| compound | space group | theory | remark | result |
|---|---|---|---|---|
| Ag2ZnSnTe3S | Cm | r2SCAN with spin–orbit coupling | The undoped crystal's own electrons and holes change the coefficient by 10 μV/K or more up to 10¹⁹ per cm³ at 300 K, up to 10²⁰ at 600 K and up to 10²⁰ at 900 K, and the second set's often at heavier doping and lower temperature too. Those values, of which some even have their sign reversed, hang on the gap, and on giving electrons and holes the same relaxation time. r2SCAN usually makes a gap too narrow. HSE06 gives these bands a gap of 0.39 eV | intrinsic S(300 K) along the σ_max axis 25 μV K⁻¹; intrinsic S(600 K) along the σ_max axis 60 μV K⁻¹; intrinsic S(900 K) along the σ_max axis 72 μV K⁻¹; zero-doping Seebeck coefficient at 300 K in the second most conductive principal direction -147 μV K⁻¹; zero-doping Seebeck coefficient at 600 K in the second most conductive principal direction -193 μV K⁻¹; zero-doping Seebeck coefficient at 900 K in the second most conductive principal direction -201 μV K⁻¹ |
| Cs2Te5 | Cmcm | r2SCAN with spin–orbit coupling | The undoped crystal's own electrons and holes change the coefficient by 10 μV/K or more up to 10¹⁸ per cm³ at 600 K and up to 10¹⁹ at 900 K, and the second set's often at heavier doping and lower temperature too. Those values, of which some even have their sign reversed, hang on the gap, and on giving electrons and holes the same relaxation time. r2SCAN usually makes a gap too narrow. HSE06 gives these bands a gap of 0.83 eV | undoped a-axis Seebeck coefficient at 300 K 846 μV K⁻¹; undoped a-axis Seebeck coefficient at 600 K 448 μV K⁻¹; undoped a-axis Seebeck coefficient at 900 K 296 μV K⁻¹; thermopower S (undoped, b direction, 300 K) -771 μV K⁻¹; thermopower S (undoped, b direction, 600 K) -462 μV K⁻¹; thermopower S (undoped, b direction, 900 K) -354 μV K⁻¹ |